Simulation summary

We ran PBEsol on trigonal IrAgCu2 in #156 and found that its energy of formation is 0.18 eV per atom.

When MgZnO2 in P3m1 is calculated with r2SCAN, the energy of formation is -2.30 eV per atom.

We ran PBEsol on tetragonal tantalum diarsenide in #139 and found that its energy of formation is -0.32 eV per atom.

When NbRuRhAl in P4mm is calculated with r2SCAN+D3(BJ), the energy of formation is -0.69 eV per atom.

We ran PBE on trigonal TaNbMoP3 in #156 and found that its energy of formation is -0.87 eV per atom.

We ran LDA on monoclinic Cu3Al2GaO6 in #12 and found that its energy of formation is -2.11 eV per atom.

When hexagonal LaYRu6B4 in #191 is calculated with LDA, the energy of formation is -0.41 eV per atom.

We ran PBEsol on tetragonal IrRhNiAl3 in #99 and found that its energy of formation is -0.89 eV per atom.